Calculated properties

crystal  symmetry  system  functional  net unpaired spin on all magnesium atoms combined [electrons]  net unpaired spin on all oxygen atoms combined [electrons]  net unpaired spin on all zinc atoms combined [electrons]
MgO  Fm-3m  Zn on Mg's site, charge +1, spin 1/2, about D2h symmetry  HSE  -0.02  0.91  0.11